DFT results

PBEsol on HSE06 geometries run on InGaZnO₄ (IGZO) in P2/m, substitutional iridium on the gallium site (Ir_Ga), Ga and Zn ordered in rows, charge +3, spin 1/2, about Cs symmetry, nucleus: Ir with 5 O at 1.79 to 2.04 Å, part of the defect and with the most spin (remark: transition-metal guests' couplings missed their lab check; the orbital term is left out, and may be large; the isotropic part lacks core polarization) finished: axial ¹⁹³Ir hyperfine coupling b (A∥ = a + 2b) = -16.0 MHz